Calculated properties

| Crystal | System | Method | Remark | Shortest pseudocubic lattice parameter [Å] | Intermediate axis length of the pseudocubic unit cell [Å] | Longest pseudocubic lattice parameter [Å] |
|---|---|---|---|---|---|---|
| Sr-doped antipolar orthorhombic Pbca Hf0.5Zr0.5O2 with 3.12% Sr on the cation sites and 1.56% charge-compensating O vacancies on the O sites | clamped to the polar phase's (111) plane at -3% biaxial strain, in its own lowest orientation, one quasi-random Zr16Hf15SrO63 cell | DFT (LDA) | not checked against measurements | 4.930 | 4.998 | 5.143 |
| antipolar orthorhombic Pbca Hf0.5Zr0.5O2 | clamped to the polar phase's (101) plane at -2% biaxial strain, in its own lowest orientation, one quasi-random Hf16Zr16O64 cell | DFT (LDA) | not checked against measurements | 4.897 | 5.000 | 5.187 |
| magnesium-doped HfO2 in the polar Pca2_1 phase, Mg on 6.25% of cation sites with compensating V_O on 3.12% of O sites | clamped to the polar phase's (111) plane at +2% biaxial strain, in its own lowest orientation, one quasi-random Hf30Mg2O62 cell | r²SCAN+rVV10 | not checked against measurements | 5.066 | 5.109 | 5.204 |
| antipolar orthorhombic (Pbca) Hf0.25Zr0.75O2 with Si on 6.25% of the cation sites | stress-free, one quasi-random Zr23Hf7Si2O64 cell | DFT (r2SCAN) | not checked against measurements | 5.019 | 5.087 | 5.218 |
| tetragonal (P42/nmc) Hf0.75Zr0.25O2 with Ga on 12.5% of the cation sites and compensating vacancies on 3.12% of the O sites | stress-free, one quasi-random Hf21Zr7Ga4O62 cell | DFT (r2SCAN) | not checked against measurements; the tetragonal cell is distorted, and is tetragonal only on average | 5.046 | 5.092 | 5.139 |
| monoclinic (P21/c) Hf0.5Zr0.5O2 with Ca on 6.25% of the cation sites and Ta on 12.5% of the cation sites | stress-free, one quasi-random Hf13Zr13Ta4Ca2O64 cell | r²SCAN+rVV10 | not checked against measurements | 5.107 | 5.203 | 5.268 |
| La/Cl co-doped ZrO2 (antipolar o-phase, Pbca, 6.25% La on cation sites, 3.12% Cl on anion sites) | stress-free, one quasi-random Zr30La2O62Cl2 cell | DFT (LDA) | not checked against measurements | 5.047 | 5.094 | 5.272 |
| scandium-doped HfO2 in the polar Pca2_1 phase, Sc on 6.25% of cation sites with compensating V_O on 1.56% of O sites | clamped to the polar phase's (001) plane at -1% biaxial strain, in its own lowest orientation, one quasi-random Hf30Sc2O63 cell | DFT (r2SCAN) | not checked against measurements | 4.980 | 5.102 | 5.188 |